{"formula": "Mo3RuCN", "sg": "Imm2", "case": "+1% uniaxial strain along [100]", "xc": "GGA-PBEsol", "calculated band gap E_g [eV]": 0.00}
{"formula": "CO₂ phase III", "case": "-1.2% [100] uniaxial strain", "xc": "HSE06+D3", "calculated band gap E_g [eV]": 8.33}
{"formula": "Sr₂ZnPAs", "sg": "Cmc2₁", "case": "pressure: 4 GPa", "xc": "HSE06", "calculated band gap E_g [eV]": 1.34}
{"formula": "C₅H₇N₁₁O₆", "sg": "P1̄", "case": "pressure: 3 GPa", "xc": "DD-r2SCANH", "calculated band gap E_g [eV]": 4.15}